vacancy-compensated La-doped Pca2₁ ZrO₂, La on 12.5% of cation sites and vacancies on 3.12% of O sites ((001)-oriented film at +2% biaxial strain, single Zr₂₈La₄O₆₂ special quasirandom structure) was studied in r2SCAN+rVV10 (remark: the polar phase is strongly distorted), where its density equals 5.880 g/cm³ and its effective polar phonon frequency equals 235 cm-1.
Within PBE0-D3(BJ)/SMD//B3LYP-D4, Si-C bond breaking by HF in the water-solvated Si(OSiH₃)₂(OH)-CH₃ cluster model of a low-permittivity organosilicate (3 extra explicit H2O, [etchant] = 1 M, associative alternative to the lowest pathway found) (remark: this method missed its lab check) is found to have a Gibbs energy barrier at 25 °C (largest rise from the reactants or any minimum reached first) of 172.5 kJ/mol.